| compound | case | theory | remark | result |
|---|---|---|---|---|
| gaseous SiCl2(NEtMe) | name: dichloro(ethylmethylamido)silicon | ωB97X-D3(BJ) | - | Si Hirshfeld charge 0.28 e; partial charge per Cl atom (Hirshfeld) -0.13 e; Hirshfeld group charge of the methylethylamido (NMeEt) ligand -0.02 e; Hirshfeld Nα − Nβ for the Si atom 0.62; spin population (Hirshfeld) of each chlorine atom 0.11; sum of Hirshfeld atomic spin populations over the ethylmethylamido ligand 0.16 |
| gallium zinc oxide (amorphous, 5 Ga per 1 Zn) | O atom (neighbours Ga at 1.83 Å (which has 4 O), Ga at 1.93 Å (4 O), Ga at 2.13 Å (5 O), Zn at 2.24 Å (4 O)), quenched sample no. 1, free of defects | r2SCAN | not checked against measurements; a learned potential made the glass | initial-state ΔBE(O 1s) vs. the O mean in the defect-free film 0.48 eV |
| F-transfer step from adsorbed CF₄ to the Rh(111) surface, CF₄* → CF₃* + F* | - | RPBE//rev-vdW-DF2 | not checked against measurements | reaction energy at infinite separation of the adsorbed species 0.38 eV |
| the aqueous cleavage of the Ga-N bond of Ga(OH)2(H2O)-NHGa(OH)2(H2O) (a cluster model of GaN) by HF | 3 further explicit waters, etchant at 1 mol/L, a path on which the metal first binds the new group | LC-ωPBE-D3(BJ)/SMD//B3LYP-D4 | this method missed its lab check; the change with temperature is unreliable; the metal has fewer neighbors than in many solids, so may react far more easily than its film; the metal may hold too few waters; ωB97M-V's barriers on metals are below measured ones; forms with a further bridge, which can be much lower, were left out | log10 of the pseudo-first-order Eyring rate constant per bond in s⁻¹ at 80 °C and 1 mol/L etchant 5.1 |